According to DFT (PBEsol), ZrTiCu2 [P4mm] (+0.5% biaxial strain in the (001) plane) (remark: doubtful) has a magnetic moment of 0.25 μ_B/atom.

At the hybrid DFT (HSE06) level, orthorhombic FeSe [Cmme] (ε_biax = -1.5% in the (001) plane) shows a magnetic moment of 0.00 μ_B/atom.